CoTi2Ge2 in P4/mbm, (100) surface, 6.1 Å film by DFT-PBEsol -> vacuum work function 4.2 eV
TaMnGa2 in P4/mmm, neutral antisite Ga on the Ta sublattice (Ga(Ta)), 32-atom cell, μi = μi(pure element) by PET-OMat-S (machine-learned potential) -> energy of formation 0.7 eV
SnSb2Te4 in R-3m, Co dopant on a Sn site (Co(Sn)), 1 of 4 replaced by vdW-DF2 (remark: doubtful: the moment doesn't fit the electron count, so bands are partly filled on this k-mesh) -> net spin magnetic moment per cell 2.304 μB, max. atomic spin moment ms 1.681 μB
Gd2Mo3O12 in P-42_1m, vanadium dopant on a Mo site (site 1 of 2), 1 of 6 replaced by SCAN+rVV10 -> net spin magnetic moment per cell 27 μB, max. atomic spin moment ms 6.826 μB